Sr3Lu4O9 in R3 was studied in r2SCAN, where its static dielectric constant equals 16.1.
AlVAsO₆ in No. 102 was studied in r²SCAN+U and HSE06, where its static dielectric constant equals 20.8.
rhodium vanadate in No. 63 was studied in r2SCAN, where its static dielectric constant equals 9.7.
Zn₂SnSiP₄ in No. 82 was studied in r2SCAN, where its static dielectric constant equals 12.1.